DFT results

- Ge1 I2 N2 [#12]: r²SCAN+rVV10 electron effective mass 0.40 m_0